crystal; symmetry; case; functional; remark; net spin moment [μB per atom]; measured
Os2PuSi2; I4/mmm; -; PBEsol+SOC; -; 0.87; -
CaIrO3(0001) slab; R-3; 19.4 Å thick; optB88-vdW; -; 0.19; -
CaCu3GeO12Si3; R-3; -; r2SCAN; -; 0.15; -
MnTe2; P-3m1; freestanding sheet, 1L nanosheet; LDA (VWN); -; 0.90; -
FeMoS4W2; P-1; -; r2SCAN; -; 0.50; -
IrMg2RuZn2; Pm; -; BLYP; -; 0.07; -
F6MnNi; R-3; -; HSE06; -; 0.62; saturation moment per atom = 0.569 μB (LiSbF6 type, 4.2 K, magnetization vs 1/H)
Sr2UCu2S5; C2/m; (010) surface, 7.8 Å film; r2SCAN; -; 0.20; -
FeCoPt4Ni4; P4mm; (110) surface, 3.8 Å film; HISS; doubtful: the cells may be in different spin or electronic states, so their differences needn't come from the stated change; 1.14; -
MnRhTe; -; thin (110)-oriented layer, ~11 Å thick, indexed on the ordered crystal's axes, outermost Mn replaced by Fe; r2SCAN; -; 1.46; -
NiPt2; I4/mmm; -; PBEsol; -; 0.46; -
RhNi4; I4/mmm; (110) surface, 3.6 Å film; HSE12s; doubtful: the run may have ended in a false, metastable or unconverged electronic or spin state; 1.22; -
F18Os2RuZn3; P3; -; PBEsol; -; 0.25; -
C14 Laves phase Ni2U(10-10) slab; -; 4.2 Å thick; PBEsol; -; 0.78; -
Ru2Ir3Co2; C2/m; (100) surface, 8.7 Å film; vdW-DF2; -; 0.46; -
CaMnSb2; P4/nmm; (101) surface, 11.9 Å film; optB86b-vdW; not the ground state; 0.62; -